Ag1 Ca1 Ga1 Mg1 [F-43m] by MS2 → energy of formation -0.26 eV per atom